Zr₈C₃N₄ (space group C2/m, monoclinic), neutral antisite C on the N sublattice (C(N)) (site 2 of 3), 30-atom cell, from the pure elements by DFT (PBEsol) → formation energy 1.76 eV
Sn₂Ge₁₁Si₃ (space group Pm, monoclinic), neutral antisite Si on the Ge sublattice (Si(Ge)) (site 5 of 11), 32-atom cell, from the pure elements by BEEF-vdW (remark: doubtful: it includes the strain energy of another functional's geometry) → formation energy 0.12 eV
intermetallic SrCa₃Zn (space group Cm, monoclinic), neutral antisite Zn on the Sr sublattice (Zn(Sr)) (12-fold site), 30-atom cell, from the pure elements by HSE06 hybrid DFT (remark: doubtful: it includes the strain energy of another functional's geometry) → formation energy 0.51 eV
NbTi₂C₃ (niobium titanium carbide) (space group P-3m1, trigonal), neutral interstitial H (Hᵢ), 24-atom cell, from the pure elements by r2SCAN meta-GGA → formation energy 1.15 eV
intermetallic La₂Ir₃PtSn₄ (space group P-4m2, tetragonal), neutral La vacancy (V(La)), 30-atom cell, from the pure elements by DFT (PBEsol) → formation energy 4.38 eV
Ga₆AlAs₇ (gallium aluminum arsenide) (space group C2, monoclinic), neutral antisite Ga on the As sublattice (Ga(As)) (site 1 of 4), 56-atom cell, from the pure elements by r2SCAN+SOC (remark: doubtful: it includes the strain energy of another functional's geometry) → formation energy 2.62 eV
Zr₃NbC₄ (zirconium niobium carbide) (space group Cmmm, orthorhombic), neutral C vacancy (V(C)) (next to 1 Nb and 5 Zr), 32-atom cell, from the pure elements by r2SCAN meta-GGA → formation energy 1.25 eV
Zr₂TiPtSi₄ (zirconium titanium platinum silicide) (space group Pm, monoclinic), neutral Zr vacancy (V(Zr)) (15-fold site), 32-atom cell, from the pure elements by r2SCAN meta-GGA → formation energy 2.77 eV
beta-KSiH₃ (space group Pnma, orthorhombic), neutral Si vacancy (V(Si)), 40-atom cell, from the pure elements by TM (remark: doubtful: it includes the strain energy of another functional's geometry) → formation energy 1.32 eV
In₄N₃As (space group P3m1, trigonal), neutral N vacancy (V(N)) (site 2 of 3), 32-atom cell, from the pure elements by vdW-DF3-opt2 → formation energy 1.27 eV
Hf6PtSn (space group Pm-3), neutral Pt vacancy, 32-atom cell, from the pure elements by r2SCAN+SOC (remark: doubtful: it includes the strain energy of another functional's geometry) → formation energy 5.44 eV
intermetallic LaCuZnGa₂ (space group I-4m2, tetragonal), neutral Ga vacancy (V(Ga)), 25-atom cell, from the pure elements by PET-OMat-S (machine-learned potential) → formation energy 1.60 eV
In₃AlSb₄ (indium aluminum antimonide) (space group P3m1, trigonal), neutral Sb vacancy (V(Sb)) (site 4 of 4), 32-atom cell, from the pure elements by DFT (PBEsol) → formation energy 2.18 eV
In2GaSe3 (space group C2/m), neutral Ga-on-In antisite (next to 1 In and 3 Se), 36-atom cell, from the pure elements by PET-OMat-S+D3(BJ) (machine-learned potential) → formation energy -0.06 eV
Ba2ScPd4Sn3 (space group P-4m2), neutral Sc-on-Sn antisite (5-fold site), 30-atom cell, from the pure elements by PET-OMat-S (machine-learned potential) → formation energy 0.49 eV
Mg₂Ge (magnesium germanide) (space group P31m, trigonal), neutral Ge vacancy (V(Ge)) (site 2 of 2), 27-atom cell, Ge-rich by rev-vdW-DF2 (remark: doubtful: it includes the strain energy of another functional's geometry) → formation energy 1.60 eV
In₃Ga₄P₄As₃ (space group R3m, rhombohedral), neutral P vacancy (V(P)) (next to 3 Ga and 1 In), 42-atom cell, from the pure elements by PET-OMat-S+D3(BJ) (machine-learned potential) → formation energy 2.81 eV
La₂Pt₂SbP (space group P3m1, trigonal), neutral antisite P on the Pt sublattice (P(Pt)) (next to 3 Sb), 24-atom cell, from the pure elements by r2SCAN meta-GGA → formation energy 1.91 eV
WNi7 (space group P-6m2), neutral Ni vacancy (site 1 of 3), 24-atom cell, W-rich by DFT (PBEsol) → formation energy 1.48 eV
intermetallic Mo₂Ru₃Co₃ (space group P-6m2, hexagonal), neutral Mo vacancy (V(Mo)) (site 1 of 2), 24-atom cell, from the pure elements by HSE06 hybrid DFT (remark: doubtful: it includes the strain energy of another functional's geometry) → formation energy -3.52 eV
intermetallic ZnIn₂ (space group Fm-3m, cubic), neutral interstitial O (Oᵢ), 24-atom cell, Zn-rich by SevenNet-l3i5 (machine-learned potential) (remark: doubtful) → formation energy -1.45 eV
Sc7AlN8 (space group P2/m), neutral Sc vacancy (site 3 of 5), 32-atom cell, from the pure elements by r2SCAN+rVV10 (remark: doubtful: it includes the strain energy of another functional's geometry) → formation energy 10.54 eV
Pt₂Ni₂GeSi (space group P4mm, tetragonal), neutral antisite Ni on the Si sublattice (Ni(Si)), 24-atom cell, from the pure elements by DFT (PBEsol) → formation energy 2.71 eV
ZrNb₂N₃ (zirconium niobium nitride) (space group P-6m2, hexagonal), neutral N vacancy (V(N)) (site 1 of 3), 48-atom cell, from the pure elements by r2SCAN meta-GGA → formation energy 3.42 eV